Relaxed structures from a DFT study of Pd on Si's site at the Frank partial of interstitial type in Si (Fd-3m)

They can include metastable forms and reference structures, such as a clean host or a free molecule. Learned potentials proposed many of the starting structures, and made any amorphous part.

The defect in the dipole's cell (PdSi623, charge +2), relaxed in r2SCAN:
624
Lattice="20.0514 -20.3168 -0.0005 20.2121 20.3168 -0.0013 0 0 15.3992" pbc="T T T"
Si 25.362 -12.387 0.023
Si 18.651 -9.754 0.021
Si 14.121 -9.161 0.009
Si 20.9 -9.004 0.038
Si 14.139 -6.77 0.045
Si 25.571 6.783 0.033
Si 18.801 9.019 0.034
Si 25.584 9.176 -0.001
Si 21.05 9.767 0.013
Si 14.328 12.409 0.019
Si 25.374 -10.041 0.055
Si 27.663 -9.514 0.093
Si 27.657 -7.128 0.101
Si 20.929 -6.652 0.072
Si 29.923 -6.538 0.104
Si 23.21 -5.964 0.087
Si 16.373 -5.896 0.066
Si 29.936 -4.134 0.129
Si 23.263 -3.586 0.119
Si 16.389 -3.516 0.113
Si 25.561 -2.891 0.132
Si 11.804 -2.815 0.12
Si 18.668 -2.736 0.118
Si 21.049 2.749 0.114
Si 27.925 2.851 0.108
Si 23.329 3.528 0.1
Si 16.458 3.604 0.131
Si 23.337 5.909 0.056
Si 16.499 5.981 0.093
Si 9.776 6.561 0.128
Si 18.779 6.667 0.071
Si 12.045 7.141 0.112
Si 12.035 9.527 0.092
Si 14.322 10.059 0.054
Si 25.64 -0.471 0.204
Si 18.726 -0.364 0.179
Si 21.006 0.377 0.171
Si 14.171 2.895 0.162
Si 9.762 4.161 0.177
Si 27.951 0.339 0.31
Si 14.183 0.474 0.273
Si 11.92 -0.295 0.425
Si 8.301 -1.342 1.474
Si 31.508 1.398 1.536
Si 6.013 -1.137 1.6
Si 35.82 -1.952 1.746
Si 33.718 -1.079 1.7
Si 5.957 1.127 1.666
Si 33.761 1.185 1.703
Si 3.847 1.961 1.745
Si 37.797 1.981 1.739
Si 22.08 18.349 1.735
Si 19.736 -19.145 1.757
Si 17.557 -15.993 1.849
Si 6.386 -4.771 1.84
Si 8.505 -3.639 1.841
Si 22.13 16.006 1.835
Si 19.929 19.158 1.753
Si 24.117 -16.055 1.878
Si 19.755 -15.2 1.864
Si 13.097 -13.185 1.884
Si 26.443 -13.245 1.947
Si 19.754 -12.868 1.904
Si 15.276 -12.217 1.899
Si 21.99 -12.139 1.923
Si 15.282 -9.862 1.932
Si 10.811 -9.574 1.897
Si 17.508 -9.009 1.949
Si 10.86 -7.194 1.892
Si 33.315 -4.702 1.888
Si 35.62 -4.252 1.871
Si 31.221 3.685 1.876
Si 6.366 4.743 1.905
Si 33.32 4.81 1.861
Si 28.844 7.216 1.894
Si 22.198 9.027 1.94
Si 28.89 9.595 1.896
Si 24.426 9.885 1.92
Si 17.704 12.153 1.916
Si 24.433 12.242 1.885
Si 19.941 12.88 1.895
Si 26.615 13.219 1.867
Si 13.246 13.278 1.937
Si 19.934 15.212 1.853
Si 28.74 -10.434 2.021
Si 22.012 -9.802 1.96
Si 24.289 -9.176 1.981
Si 30.995 -7.481 2.019
Si 24.313 -6.812 2.01
Si 17.527 -6.648 1.986
Si 26.595 -6.195 2.03
Si 12.982 -6.031 1.973
Si 19.789 -5.874 2
Si 12.973 -3.595 2.035
Si 19.827 -3.511 2.036
Si 22.119 -2.783 2.045
Si 15.233 -2.735 2.045
Si 24.492 2.749 2.027
Si 19.893 3.528 2.034
Si 26.744 3.615 2.021
Si 19.922 5.891 1.997
Si 26.728 6.051 1.963
Si 13.11 6.208 2.04
Si 22.184 6.665 1.977
Si 15.392 6.828 2.014
Si 8.699 7.499 2.037
Si 15.41 9.193 1.98
Si 17.688 9.817 1.956
Si 10.958 10.451 2.018
Si 26.642 -3.788 2.057
Si 28.921 -3.142 2.098
Si 22.179 -0.408 2.084
Si 24.47 0.35 2.107
Si 17.582 0.422 2.11
Si 17.604 2.799 2.057
Si 10.795 3.155 2.136
Si 13.076 3.8 2.078
Si 15.313 -0.34 2.17
Si 28.915 -0.703 2.355
Si 10.88 0.717 2.425
Si 8.827 -0.073 3.338
Si 30.92 0.126 3.369
Si 5.033 -1.928 3.548
Si 32.551 -1.568 3.633
Si 7.155 1.594 3.587
Si 34.722 1.968 3.626
Si 20.755 -18.34 3.687
Si 2.875 -1.159 3.651
Si 36.832 -1.143 3.672
Si 2.843 1.156 3.67
Si 36.853 1.173 3.69
Si 18.92 18.35 3.684
Si 20.829 -15.997 3.784
Si 23.049 -15.258 3.806
Si 16.477 -15.215 3.783
Si 16.44 -12.895 3.821
Si 23.078 -12.943 3.845
Si 18.651 -12.09 3.834
Si 11.961 -10.225 3.825
Si 9.711 -6.542 3.807
Si 5.183 -4.219 3.757
Si 9.731 -4.15 3.79
Si 32.258 -3.859 3.824
Si 7.443 3.882 3.826
Si 29.979 4.185 3.804
Si 34.521 4.255 3.78
Si 29.994 6.57 3.812
Si 32.128 7.729 3.808
Si 25.583 9.18 3.85
Si 27.742 10.25 3.82
Si 21.053 12.109 3.823
Si 27.787 12.615 3.798
Si 23.266 12.917 3.806
Si 16.615 12.955 3.839
Si 23.226 15.24 3.765
Si 16.641 15.269 3.799
Si 18.861 16.007 3.775
Si 25.36 -12.387 3.872
Si 25.374 -10.042 3.904
Si 18.654 -9.75 3.871
Si 27.662 -9.515 3.943
Si 14.121 -9.16 3.859
Si 20.902 -9.002 3.888
Si 14.14 -6.768 3.894
Si 20.928 -6.651 3.922
Si 23.208 -5.964 3.937
Si 16.374 -5.895 3.915
Si 23.328 3.527 3.945
Si 23.336 5.909 3.904
Si 16.499 5.981 3.941
Si 18.779 6.667 3.919
Si 25.568 6.788 3.884
Si 18.801 9.019 3.883
Si 12.036 9.528 3.94
Si 21.051 9.767 3.862
Si 14.323 10.06 3.901
Si 14.331 12.409 3.862
Si 27.658 -7.13 3.953
Si 29.924 -6.549 3.961
Si 29.943 -4.149 3.997
Si 23.257 -3.588 3.969
Si 16.39 -3.515 3.962
Si 25.545 -2.88 3.987
Si 11.804 -2.815 3.97
Si 18.67 -2.735 3.965
Si 18.734 -0.363 4.02
Si 21.019 0.377 4.005
Si 21.049 2.75 3.96
Si 27.916 2.837 3.953
Si 14.171 2.894 4.01
Si 16.458 3.604 3.979
Si 9.761 4.161 4.027
Si 9.776 6.561 3.977
Si 12.044 7.142 3.961
Si 25.563 -0.458 4.079
Si 14.182 0.474 4.121
Si 27.831 0.318 4.206
Si 11.92 -0.296 4.274
Si 8.296 -1.343 5.325
Si 31.405 1.372 5.354
Si 6.007 -1.137 5.452
Si 5.949 1.127 5.518
Si 33.691 1.159 5.493
Si 19.771 -19.148 5.627
Si 35.856 -1.948 5.608
Si 33.753 -1.105 5.554
Si 3.836 1.958 5.6
Si 37.846 1.985 5.618
Si 22.083 18.346 5.587
Si 19.933 19.157 5.609
Si 24.115 -16.057 5.728
Si 17.566 -15.99 5.702
Si 19.761 -15.197 5.716
Si 13.086 -13.195 5.733
Si 15.269 -12.224 5.748
Si 10.811 -9.572 5.748
Si 10.86 -7.192 5.742
Si 6.385 -4.772 5.693
Si 33.331 -4.73 5.748
Si 35.629 -4.249 5.723
Si 8.504 -3.64 5.692
Si 31.199 3.667 5.707
Si 33.314 4.797 5.71
Si 28.841 7.218 5.743
Si 28.89 9.597 5.745
Si 24.432 12.244 5.737
Si 19.942 12.88 5.745
Si 26.615 13.218 5.72
Si 19.936 15.212 5.705
Si 22.132 16.005 5.686
Si 26.441 -13.248 5.796
Si 19.757 -12.866 5.755
Si 21.991 -12.138 5.774
Si 15.277 -9.868 5.782
Si 22.012 -9.803 5.81
Si 24.288 -9.178 5.83
Si 17.505 -9.013 5.799
Si 17.523 -6.651 5.836
Si 12.982 -6.03 5.822
Si 19.785 -5.877 5.85
Si 6.363 4.741 5.754
Si 19.921 5.892 5.846
Si 26.724 6.048 5.812
Si 22.184 6.665 5.826
Si 22.198 9.028 5.79
Si 15.411 9.192 5.828
Si 17.689 9.816 5.806
Si 24.425 9.886 5.772
Si 17.706 12.151 5.767
Si 13.254 13.259 5.792
Si 28.74 -10.438 5.871
Si 31 -7.49 5.871
Si 24.309 -6.814 5.859
Si 26.59 -6.197 5.879
Si 26.629 -3.789 5.905
Si 12.973 -3.594 5.884
Si 19.819 -3.514 5.886
Si 22.108 -2.785 5.895
Si 15.234 -2.735 5.894
Si 22.143 -0.409 5.942
Si 24.478 2.75 5.879
Si 17.602 2.8 5.906
Si 19.891 3.528 5.882
Si 26.736 3.611 5.865
Si 13.077 3.799 5.926
Si 13.111 6.207 5.888
Si 15.392 6.827 5.863
Si 8.697 7.497 5.886
Si 10.958 10.445 5.868
Si 28.907 -3.144 5.95
Si 15.315 -0.34 6.015
Si 17.584 0.423 5.953
Si 24.413 0.353 5.977
Si 10.796 3.154 5.985
Si 28.835 -0.704 6.217
Si 10.882 0.716 6.273
Si 8.829 -0.073 7.185
Si 30.865 0.081 7.191
Si 5.028 -1.927 7.401
Si 7.157 1.593 7.433
Si 34.663 1.947 7.436
Si 32.535 -1.581 7.457
Si 2.868 -1.16 7.509
Si 36.845 -1.142 7.535
Si 2.844 1.155 7.535
Si 36.813 1.173 7.521
Si 18.93 18.351 7.545
Si 20.757 -18.341 7.563
Si 20.828 -15.998 7.639
Si 16.47 -15.225 7.633
Si 5.181 -4.217 7.608
Si 9.732 -4.151 7.64
Si 29.965 4.174 7.646
Si 34.513 4.238 7.626
Si 23.224 15.241 7.619
Si 16.644 15.269 7.649
Si 18.862 16.008 7.627
Si 23.048 -15.259 7.657
Si 16.433 -12.903 7.67
Si 23.077 -12.944 7.696
Si 25.359 -12.39 7.722
Si 18.645 -12.096 7.683
Si 11.958 -10.228 7.675
Si 18.65 -9.755 7.721
Si 14.119 -9.162 7.709
Si 20.898 -9.007 7.737
Si 14.138 -6.771 7.745
Si 9.711 -6.543 7.658
Si 32.25 -3.872 7.667
Si 7.444 3.882 7.675
Si 29.99 6.563 7.658
Si 25.567 6.786 7.734
Si 32.123 7.725 7.657
Si 18.801 9.019 7.734
Si 25.584 9.178 7.7
Si 21.05 9.767 7.713
Si 27.746 10.242 7.675
Si 21.051 12.109 7.675
Si 14.336 12.398 7.717
Si 27.79 12.609 7.651
Si 23.264 12.918 7.658
Si 16.618 12.953 7.69
Si 25.372 -10.045 7.753
Si 27.659 -9.519 7.791
Si 27.653 -7.136 7.8
Si 20.922 -6.656 7.772
Si 29.92 -6.556 7.807
Si 23.201 -5.969 7.786
Si 16.371 -5.897 7.765
Si 29.935 -4.158 7.841
Si 23.245 -3.594 7.818
Si 16.386 -3.517 7.812
Si 25.529 -2.886 7.835
Si 11.805 -2.815 7.82
Si 18.664 -2.737 7.815
Si 21.041 2.75 7.811
Si 27.896 2.83 7.8
Si 23.318 3.53 7.796
Si 16.459 3.605 7.83
Si 23.333 5.911 7.755
Si 16.499 5.982 7.793
Si 9.776 6.559 7.826
Si 18.78 6.667 7.77
Si 12.045 7.138 7.81
Si 12.038 9.522 7.789
Si 14.325 10.053 7.753
Si 25.521 -0.463 7.932
Si 18.716 -0.365 7.872
Si 20.99 0.378 7.859
Si 14.172 2.895 7.86
Si 9.761 4.159 7.875
Si 14.186 0.474 7.971
Si 11.923 -0.296 8.123
Si 27.777 0.308 8.056
Si 8.3 -1.343 9.173
Si 31.387 1.362 9.163
Si 6.012 -1.137 9.301
Si 33.668 1.154 9.332
Si 33.724 -1.11 9.392
Si 5.962 1.127 9.369
Si 22.074 18.35 9.447
Si 19.721 -19.146 9.482
Si 6.386 -4.771 9.541
Si 8.505 -3.639 9.541
Si 35.833 -1.946 9.457
Si 3.853 1.959 9.451
Si 37.777 1.976 9.477
Si 31.192 3.652 9.543
Si 22.128 16.007 9.539
Si 19.921 19.159 9.474
Si 24.117 -16.055 9.578
Si 17.553 -15.997 9.556
Si 19.751 -15.204 9.568
Si 13.083 -13.203 9.579
Si 26.442 -13.248 9.646
Si 19.75 -12.872 9.606
Si 15.265 -12.229 9.598
Si 21.985 -12.143 9.623
Si 15.275 -9.872 9.631
Si 10.811 -9.579 9.6
Si 17.502 -9.016 9.649
Si 10.86 -7.197 9.593
Si 33.327 -4.733 9.593
Si 35.624 -4.25 9.569
Si 6.366 4.741 9.604
Si 33.306 4.787 9.556
Si 28.849 7.194 9.603
Si 22.197 9.027 9.641
Si 28.894 9.58 9.602
Si 24.425 9.885 9.622
Si 17.704 12.153 9.62
Si 24.432 12.242 9.586
Si 19.94 12.881 9.597
Si 26.614 13.219 9.568
Si 13.253 13.256 9.64
Si 19.933 15.213 9.559
Si 28.739 -10.44 9.719
Si 22.006 -9.808 9.659
Si 24.282 -9.184 9.679
Si 30.999 -7.498 9.716
Si 24.302 -6.822 9.708
Si 17.52 -6.655 9.686
Si 26.582 -6.207 9.726
Si 12.981 -6.033 9.673
Si 19.781 -5.881 9.7
Si 26.615 -3.803 9.749
Si 12.973 -3.596 9.735
Si 19.813 -3.518 9.736
Si 22.099 -2.789 9.746
Si 15.233 -2.736 9.745
Si 24.466 2.747 9.727
Si 19.891 3.527 9.736
Si 26.724 3.608 9.714
Si 19.921 5.891 9.698
Si 26.722 6.044 9.663
Si 13.111 6.207 9.739
Si 22.183 6.665 9.679
Si 15.392 6.829 9.716
Si 8.698 7.495 9.735
Si 15.41 9.195 9.684
Si 17.688 9.817 9.657
Si 10.959 10.439 9.715
Si 28.891 -3.16 9.789
Si 22.117 -0.412 9.791
Si 17.583 0.422 9.812
Si 24.374 0.35 9.822
Si 17.602 2.799 9.758
Si 10.796 3.154 9.834
Si 13.077 3.799 9.777
Si 15.314 -0.34 9.87
Si 28.799 -0.721 10.031
Si 10.885 0.716 10.122
Si 8.833 -0.075 11.036
Si 30.818 0.076 10.998
Si 5.036 -1.927 11.249
Si 32.495 -1.58 11.295
Si 7.164 1.594 11.285
Si 34.565 1.929 11.321
Si 20.758 -18.341 11.395
Si 2.88 -1.159 11.356
Si 36.796 -1.145 11.4
Si 2.846 1.156 11.375
Si 36.739 1.171 11.393
Si 18.894 18.356 11.403
Si 20.829 -15.998 11.486
Si 23.049 -15.259 11.506
Si 16.454 -15.234 11.484
Si 16.424 -12.91 11.521
Si 23.076 -12.944 11.545
Si 18.638 -12.101 11.534
Si 11.961 -10.235 11.526
Si 9.711 -6.543 11.506
Si 5.183 -4.218 11.457
Si 9.732 -4.15 11.489
Si 32.244 -3.874 11.509
Si 7.445 3.884 11.525
Si 29.979 4.117 11.505
Si 34.492 4.228 11.481
Si 30.007 6.53 11.521
Si 32.126 7.714 11.509
Si 25.583 9.177 11.55
Si 27.743 10.246 11.52
Si 21.052 12.108 11.525
Si 27.788 12.612 11.497
Si 23.265 12.918 11.507
Si 16.613 12.958 11.542
Si 23.225 15.24 11.467
Si 16.635 15.274 11.502
Si 18.854 16.011 11.479
Si 25.359 -12.391 11.571
Si 25.37 -10.047 11.603
Si 18.646 -9.76 11.571
Si 27.659 -9.523 11.639
Si 14.119 -9.166 11.56
Si 20.894 -9.011 11.587
Si 27.65 -7.141 11.647
Si 14.138 -6.773 11.595
Si 20.919 -6.66 11.621
Si 29.919 -6.57 11.649
Si 23.197 -5.976 11.636
Si 16.372 -5.898 11.616
Si 27.887 2.81 11.639
Si 23.335 5.909 11.607
Si 16.499 5.981 11.643
Si 18.779 6.667 11.621
Si 25.568 6.784 11.585
Si 18.801 9.018 11.584
Si 12.036 9.525 11.641
Si 21.05 9.767 11.563
Si 14.322 10.063 11.608
Si 14.327 12.414 11.577
Si 29.93 -4.178 11.673
Si 23.238 -3.601 11.667
Si 16.387 -3.517 11.663
Si 25.521 -2.9 11.681
Si 11.805 -2.815 11.67
Si 18.666 -2.737 11.668
Si 18.723 -0.365 11.731
Si 21.002 0.377 11.724
Si 21.045 2.749 11.665
Si 14.171 2.895 11.711
Si 23.323 3.528 11.652
Si 16.459 3.604 11.681
Si 9.762 4.16 11.726
Si 9.776 6.561 11.676
Si 12.046 7.14 11.661
Si 25.483 -0.482 11.76
Si 27.716 0.292 11.847
Si 14.184 0.474 11.823
Si 11.922 -0.295 11.974
Si 8.303 -1.343 13.024
Si 31.164 1.182 13.106
Si 6.015 -1.136 13.15
Si 5.959 1.127 13.216
Si 33.506 1.158 13.217
Si 19.739 -19.147 13.314
Si 35.764 -1.936 13.324
Si 33.635 -1.1 13.261
Si 3.849 1.961 13.296
Si 37.801 1.978 13.298
Si 22.081 18.347 13.288
Si 19.932 19.157 13.31
Si 24.118 -16.054 13.427
Si 17.556 -15.996 13.4
Si 19.753 -15.201 13.414
Si 13.069 -13.227 13.434
Si 15.255 -12.241 13.449
Si 10.811 -9.577 13.447
Si 10.86 -7.196 13.441
Si 6.386 -4.771 13.391
Si 35.611 -4.245 13.422
Si 8.505 -3.64 13.391
Si 31.154 3.56 13.44
Si 33.275 4.749 13.412
Si 28.849 7.205 13.442
Si 28.891 9.587 13.442
Si 24.432 12.243 13.436
Si 19.94 12.881 13.445
Si 26.615 13.219 13.417
Si 19.932 15.213 13.405
Si 22.129 16.005 13.386
Si 26.442 -13.245 13.496
Si 19.752 -12.87 13.454
Si 21.988 -12.142 13.473
Si 15.272 -9.879 13.482
Si 22.008 -9.806 13.509
Si 24.285 -9.183 13.53
Si 17.5 -9.019 13.499
Si 17.521 -6.656 13.537
Si 12.981 -6.032 13.522
Si 33.308 -4.694 13.461
Si 6.367 4.743 13.454
Si 19.921 5.891 13.548
Si 26.729 6.043 13.511
Si 22.183 6.665 13.528
Si 22.198 9.027 13.491
Si 15.41 9.193 13.531
Si 17.688 9.817 13.506
Si 24.425 9.885 13.471
Si 17.704 12.153 13.467
Si 13.241 13.282 13.502
Si 28.739 -10.436 13.57
Si 30.993 -7.488 13.571
Si 24.305 -6.82 13.557
Si 26.587 -6.211 13.574
Si 19.784 -5.88 13.551
Si 26.624 -3.808 13.592
Si 12.972 -3.595 13.585
Si 19.82 -3.516 13.588
Si 28.901 -3.165 13.605
Si 22.11 -2.787 13.6
Si 15.233 -2.736 13.595
Si 24.486 2.746 13.581
Si 17.603 2.799 13.608
Si 19.892 3.527 13.587
Si 26.745 3.604 13.566
Si 13.077 3.8 13.627
Si 13.11 6.208 13.59
Si 15.392 6.828 13.565
Si 8.699 7.498 13.586
Si 10.959 10.446 13.568
Si 28.835 -0.728 13.705
Si 22.152 -0.411 13.657
Si 15.313 -0.34 13.72
Si 24.428 0.347 13.691
Si 17.581 0.422 13.663
Si 10.796 3.155 13.685
Si 10.883 0.717 13.973
Si 8.831 -0.073 14.886
Si 5.035 -1.927 15.097
Pd 30.534 0.153 15.11
Si 7.161 1.594 15.134
Si 34.609 1.932 15.12
Si 20.757 -18.339 15.238
Si 32.407 -1.421 15.204
Si 2.878 -1.159 15.201
Si 36.819 -1.144 15.223
Si 2.845 1.157 15.222
Si 36.773 1.172 15.202
Si 18.91 18.352 15.235
Si 20.829 -15.996 15.334
Si 16.461 -15.23 15.328
Si 5.183 -4.217 15.306
Si 9.732 -4.151 15.339
Si 34.503 4.228 15.322
Si 27.789 12.611 15.346
Si 23.225 15.24 15.316
Si 16.634 15.272 15.346
Si 18.855 16.008 15.325
Si 23.05 -15.257 15.355
Si 16.43 -12.906 15.368
Si 23.078 -12.942 15.395
Si 18.643 -12.097 15.382
Si 11.962 -10.227 15.374
Si 9.711 -6.543 15.356
Si 32.245 -3.77 15.374
Si 7.444 3.884 15.376
Si 29.983 4.178 15.374
Si 30.002 6.567 15.363
Si 32.129 7.726 15.361
Si 27.745 10.245 15.367
Si 21.052 12.109 15.373
Si 23.265 12.918 15.356
Si 16.613 12.956 15.388
